We ran r2SCAN on SnInFe₃S₂ (R3̄m, No. 166) and found that its N(E_F) with SOC is 0.32 per eV per atom.
When AuBaSb (I4₁md, No. 109) is calculated with r2SCAN+rVV10, the N(E_F) with SOC is 0.04 per eV per atom.
We ran r2SCAN on FeCuSb (C2/m) and found that its N(E_F) with SOC is 0.44 per eV per atom.
We ran r2SCAN on Hf6Co16Ge7 (Fm-3m) and found that its N(E_F) with SOC is 0.38 per eV per atom.
When Au₁₂Cu₃Mn (P4/mmm, No. 123) is calculated with r2SCAN, the N(E_F) with SOC is 0.32 per eV per atom.
We ran r2SCAN on SnUN (P4/nmm, No. 129) and found that its N(E_F) with SOC is 0.61 per eV per atom.
When Ta₃MnTe₈ (R3m, No. 160) is calculated with r2SCAN+rVV10, the N(E_F) with SOC is 0.53 per eV per atom.
We ran r2SCAN on Pt₂Ca (P6₃/mmc, No. 194) and found that its N(E_F) with SOC is 0.48 per eV per atom and its cohesive energy E_c including the spin-orbit interaction is 5.06 eV/atom.
When PtHf₄Ge (P4/mcc, No. 124) is calculated with r2SCAN, the N(E_F) with SOC is 0.79 per eV per atom.
We ran r2SCAN on CuRuHf₄ (P4/mmm, No. 123) and found that its N(E_F) with SOC is 0.66 per eV per atom and its cohesive energy E_c including the spin-orbit interaction is 6.00 eV/atom.
We ran r2SCAN on Ir₂EuGeSi (I4mm, No. 107) and found that its N(E_F) with SOC is 0.59 per eV per atom.
We ran r2SCAN+rVV10 on Bi₃Ca₇N₂ (Cmmm, No. 65) and found that its N(E_F) with SOC is 0.29 per eV per atom.
When PtNi₃Ce₂Si₄ (P4̄m2, No. 115) is calculated with r2SCAN, the N(E_F) with SOC is 0.58 per eV per atom.
We ran r2SCAN on Au₅MgBaSi₂ (P4/mmm, No. 123) and found that its N(E_F) with SOC is 0.32 per eV per atom.
When GaPd₂Te₃ (P3̄m1, No. 164) is calculated with r2SCAN+rVV10, the N(E_F) with SOC is 0.32 per eV per atom.
We ran r2SCAN on Ag₃PtY₂ (Pmm2, No. 25) and found that its N(E_F) with SOC is 0.63 per eV per atom.
When Hf6TaIn5 (Cmmm) is calculated with r2SCAN, the N(E_F) with SOC is 0.60 per eV per atom.
We ran r2SCAN on Au₅Pd₆Ni (Immm, No. 71) and found that its N(E_F) with SOC is 0.56 per eV per atom.
We ran r2SCAN on PdIr₃Y₂Ge₄ (P4̄m2, No. 115) and found that its N(E_F) with SOC is 0.46 per eV per atom.
When Y₄CaSb₅ (Immm, No. 71) is calculated with r2SCAN+rVV10, the N(E_F) with SOC is 0.26 per eV per atom.
We ran r2SCAN+rVV10 on NiYBaTe₃ (C2/m, No. 12) and found that its N(E_F) with SOC is 0.27 per eV per atom.
We ran r2SCAN on SnCu₄Li₃O₈ (C2/m, No. 12) and found that its N(E_F) with SOC is 0.12 per eV per atom.
When Al₂PtCoFe₂Ti₂ (P4̄m2, No. 115) is calculated with r2SCAN, the N(E_F) with SOC is 0.34 per eV per atom and the cohesive energy E_c including the spin-orbit interaction is 5.03 eV/atom.
When PtRh (R3̄m, No. 166) is calculated with r2SCAN, the N(E_F) with SOC is 1.54 per eV per atom and the cohesive energy E_c including the spin-orbit interaction is 5.21 eV/atom.